Ga3In2P4As (space group R3m, rhombohedral)
functional: r2SCAN meta-GGA
ΔHf: -0.41 eV atom⁻¹

Co6In2CN (space group Fm-3m)
functional: MACE-MPA-0 (machine-learned potential)
ΔHf: -0.04 eV atom⁻¹

MnCa2O3 (space group Immm, orthorhombic)
functional: HSE06 hybrid DFT
ΔHf: -2.61 eV atom⁻¹

Ni3Zn3Ga (space group R-3m)
functional: PET-OMat-S (machine-learned potential)
ΔHf: -0.24 eV atom⁻¹